Calculated properties

hybrid DFT (HSE06) gives Mo2CuRh (I4/mmm) (on the lattice of Mo2IrRh) an average DOS within approximately ±0.2 eV of the Fermi level of 0.857 states/eV per atom and an average Fermi velocity of 4.129 10⁵ m/s.

DFT (r2SCAN) predicts that VInPF6 (P3) (remark: doubtful: two programs disagree under PBEsol) has a cell volume per atom of 20.9 Å3/atom.

r²SCAN0 predicts that HfPbO4 (Pmmm) (on the lattice of HfSnO4) has a calculated direct band gap of 3.568 eV.

vdW-DF3-opt1 gives PtNiB2 (Pmn21) an average DOS within approximately ±0.2 eV of the Fermi level of 0.368 states/eV per atom.